1. MgZnO₂ (space group Cmmm), +1% biaxial strain in (001), no Poisson relaxation: PET-MAD-S 1.6 (machine-learned potential) energy relative to the unstrained structure 1.806 meV per atom, ⟨σ∥⟩ (tension positive) 2.310 GPa
2. BeZnSe₂ (space group P3m1), -4.5% [0001] uniaxial strain: r²SCAN energy relative to the unstrained structure 19.35 meV per atom, uniaxial tensile stress (negative in compression) -6.822 GPa
3. MgInAlTe₄ (space group I-4), -2% [100] uniaxial strain: r²SCAN energy relative to the unstrained structure 1.063 meV per atom, uniaxial tensile stress (negative in compression) -0.484 GPa
4. BaMgOPo (space group P6₃mc), (0001) in-plane biaxial strain of +2%: GGA-PBEsol energy relative to the unstrained structure 5.399 meV per atom, ⟨σ∥⟩ (tension positive) 1.620 GPa
5. GaAlAsSb (space group R3m), (0001) in-plane biaxial strain of -1%: r²SCAN energy relative to the unstrained structure 2.328 meV per atom, ⟨σ∥⟩ (tension positive) -1.366 GPa
6. rock-salt magnesium selenide, -2% [111] uniaxial strain: GGA-PBEsol energy relative to the unstrained structure 3.009 meV per atom, uniaxial tensile stress (negative in compression) -2.102 GPa
7. InAl3PSb3 (space group R3m), -2% uniaxial strain along [11-20]: AM05 energy relative to the unstrained structure 2.929 meV per atom, uniaxial tensile stress (negative in compression) -1.655 GPa
8. MgHgSn₂As₃P (space group P1), (001) in-plane biaxial strain of +2.25%: GGA-PBEsol energy relative to the unstrained structure 5.319 meV per atom, ⟨σ∥⟩ (tension positive) 1.380 GPa